[the RPA on formation and cohesion (on r2SCAN's orbitals)] BaSrMgAs2 (space group Cmc21): cohesive energy by the RPA = 3.33 eV per atom, formation energy by the RPA = -1.26 eV per atom
[DFT (r2SCAN)] V₂NH (space group R3̄m): shear modulus = 141 GPa, Young's modulus = 360 GPa
[derived from G₀W₀@HSE06] cadmium germanium nitride (space group Pna2₁): widening of HSE06's gap by G0W0 = 0.40 eV
[r2SCAN+U] orthorhombic perovskite TbRhO₃: formation energy = -2.55 eV per atom
[r2SCAN+rVV10] CdAlBiTe (space group R3m), (112̄0) facet: ionization potential = 4.97 eV
[DFT (r2SCAN)] YSc₂S₃ (space group P3̄m1): net magnetic moment = 0.00 μB per atom
[DFT (r2SCAN)] Ta₆W₃Mo (space group P2₁/m): formation energy = -0.09 eV per atom
[DFT (r2SCAN)] BaPd5 (space group P6/mmm): shear modulus = 42 GPa, Young's modulus = 112 GPa
[DFT (r2SCAN)] La₁₁V₄O₂₆ (space group P1̄): shear modulus = 41 GPa, Young's modulus = 106 GPa
[DFT (r2SCAN)] SrMgH₄ (space group Cmc2₁), (010) facet: ionization potential = 5.15 eV
[HSE06 fit to orders] AgTiF₆ (space group P1̄), transition: Néel: mean-field Néel temperature by the fit to orders in HSE06 = 9 K, Curie-Weiss temperature by the fit to orders in HSE06 = -9 K, magnon bandwidth by the fit to orders in HSE06 = 5 meV, magnon speed by the fit to orders in HSE06 = 3.7 km/s
[diffusion Monte Carlo on cohesion (with LDA's fixed nodes)] Na2Mg(SO4)2 (space group P-3): cohesive energy by diffusion Monte Carlo = 4.46 eV per atom
[DFT (r2SCAN)] bismuth oxysulfide (space group Pnnm): net magnetic moment = 0.00 μB per atom
[r2SCAN+rVV10] Hg₃Te₂Cl₂ (space group I2₁3): formation energy = -0.55 eV per atom
[DFT (r2SCAN)] Ru₂Si (space group Pnma): net magnetic moment = 0.00 μB per atom
[DFT (r2SCAN)] Cs₅AgO₂Te (space group P4/mmm), (112) facet: surface energy = 0.23 J/m²